Computed values

[r2SCAN+rVV10] P-3m1 SnSe2(0001) on R-3 ScCl3(0001): work of separation = 0.228 J/m², shortest distance across = 3.72 Å, interface dipole = 0.0619 eV
[r2SCAN+rVV10] film of Fe(110) on N-terminated TaN(0001) (tungsten carbide structure): work of separation = 4.89 J/m², work of adhesion (at most twice the metal's surface energy) = 4.89 J/m², contact angle = 43.8 degrees, spacing = 1.53 Å
[r2SCAN+rVV10 with HSE06 band edges] Re(0001) on YF3(111) (β-YF3 structure): electron barrier = 4.06 eV
[r2SCAN+rVV10 with HSE06 band edges] orthorhombic CaSO4(010) with a cubic LiCl(100) overlayer: valence offset (film less substrate) = 0.857 eV, conduction offset (film less substrate) = 0.533 eV